Computed values

[PBE0-D3(BJ)//ωB97X-D3(BJ)] gaseous V(SMe)4⁻, triplet, anion of: tetrakis(methanethiolato)vanadium (remark: the singlet is spin-contaminated, so the true gap is probably about twice this): electronic energy of the singlet state with respect to the triplet state = 0.43 eV